crystal	space group	method	remark	highest Γ-point phonon frequency [cm-1]
Au2ZnSiS4	I-42m	PET-OMAD-S (machine-learned potential)	without LO-TO splitting	472